formula, symmetry, system, theory, result
ZrGeTe3, Pnma, -, r2SCAN+rVV10, formation enthalpy -0.6 eV per atom
Sc2NiAl4Si2, I4/mmm, -, r2SCAN+rVV10, compression modulus 111 GPa
Ca2In, Pnma, (201) surface plane, r2SCAN, surface formation energy 0.7 J/m^2
B2 HfOs, -, (110) surface plane, r2SCAN, work function Φ 4.5 eV
Gd4Ni3Bi8, P-42m, -, r2SCAN, "maximum local magnetic moment 7.11 μ_B; magnetization 0.00 T; magnitude of the spin polarisation of the Fermi-level density of states 0.00 %; lowest energy among non-FM spin configurations, referenced to FM -14 meV per magnetic atom"
Cd2Zn2Te3Se, C2, -, r2SCANh, theoretical band-gap energy 1.8 eV
Ca3In2Ge3, Pnma, (100) surface plane, r2SCAN, surface formation energy 0.7 J/m^2
tetraphosphorus tetrasulfide, P2_1/c, -, HSE06, "theoretical smallest direct band-gap energy Eg,dir 2.85 eV"